Y2S2Te [P-3m1, no. 164]
functional: DFT (PBEsol)
formation energy: -1.91 eV/atom

AlGa2InP4 [I-42m, no. 121]
functional: DD-RSH-CAM
calculated band gap: 2.29 eV